Simulation summary

At the DFT-r2SCAN level, UBe13 [Fm-3c] shows a nearest neighbours (Be–Be) of 2.15 Å and a nearest neighbours (U–Be) of 3.00 Å.
At the DFT-r2SCAN level, AlCu2AgSe4 [#121] shows a nearest neighbours (Cu–Se) of 2.39 Å, a nearest neighbours (Al–Se) of 2.40 Å and a nearest neighbours (Ag–Se) of 2.59 Å.
At the DFT-r2SCAN level, BaNiNpS3 [Cmcm] shows a nearest neighbours (Ni–S) of 2.28 Å, a nearest neighbours (Np–S) of 2.67 Å and a nearest neighbours (Ba–S) of 3.13 Å.
At the r2SCAN+rVV10 level, AuBaSe2 [#99] shows a nearest neighbours (Au–Se) of 2.59 Å and a nearest neighbours (Ba–Se) of 3.33 Å.